DFT results

Calculations on LiCo7 (space group Im-3m, #229) with DFT (r2SCAN) yield a formation energy per atom of 0.0 eV per atom.

With DFT (r2SCAN), we obtain for VWB4 (space group P6_3mc, #186) a formation energy per atom of -0.5 eV per atom.

Calculations on GaSCl (space group I4_1md, #109) with DFT (PBE) yield a formation energy per atom of -0.9 eV per atom.

With DFT (r2SCAN), we obtain for LiBe2AlO4 (space group P-3m1, #164) a formation energy per atom of -2.9 eV per atom.